Mn incorporated on the Si sublattice (Mn$_{\mathrm{Si}}$) in beta-silicon nitride (charge -2, 5 unpaired electrons, no free-carrier scattering, 1e20 defects/cm³, averaged over directions) was studied in HSE06 (partly with r2SCAN force constants) + T-matrix and Boltzmann transport (remark: the same calculation in r2SCAN missed its lab check on dopants that give free carriers; the defect's scattering is probably a little low; leaves out scattering by the defect's spin or reorientation; may not be converged in the phonon mesh; this method makes the pure crystal's conductivity far too high), where its defect contribution to the thermal resistivity at 300 K equals 8.7 m K/kW.